formula; space group; case; method; remark; surface formation energy [J/m²]
InCo2Nb2; #127; (101) facet, 5.6 Å film; r2SCAN; -; 2.11
W5Ag; Cmmm; (100) surface, 9.1 Å film; EAM (force field); -; 2.04
NaLuSe2; R-3m; (11-20) surface, 4.0 Å film; LDA; doubtful: it includes the strain energy of another functional's geometry; 0.66
AgHfSc; #62; (001) facet, 12.0 Å film; HSE06; doubtful: it includes the strain energy of another functional's geometry; 2.18
LaYAgCu; F-43m; (110) surface, 5.1 Å film; PBEsol; -; 0.94
ZnFe5; #65; (010) facet, 5.9 Å film; MS-PBEl; doubtful: it includes the strain energy of another functional's geometry; 2.70
Al3Ru6NbTi2; #164; (10-10) facet, 3.7 Å film; r2SCAN+SOC; -; 2.86
CuAg8; #162; (0001) facet, 13.9 Å film; r2SCAN; -; 0.93
Sn6CuAu2Ni3; #164; (10-10) facet, 10.6 Å film; HSE06; doubtful: it includes the strain energy of another functional's geometry; 1.00
PtZr2Ge; #11; (010) facet, 7.8 Å film; PET-OMat-S (machine-learned potential); -; 1.63
Ga2InAs2Sb; #119; (100) facet, 4.2 Å film; optPBE-vdW; doubtful: it includes the strain energy of another functional's geometry; 0.48
SrAl2Te4; I422; (100) surface, 8.2 Å film; PBEsol; -; 0.21
Ga3Ag3Ca; #11; (010) facet, 8.7 Å film; PBEsol; doubtful: the cells may differ in a second way, such as a distortion that only some of them made, so their differences needn't come from the stated change; 0.86
Zn4MoTi5; #123; (110) facet, 8.9 Å film; PBEsol; -; 2.10
Pd4Cr; #87; (110) facet, 8.6 Å film; MACE-MPA-0 (machine-learned potential); not the ground state; 1.72
Cs2HfCl4Br2; C2/m; (010) surface, 14.7 Å film; PBEsol; -; 0.15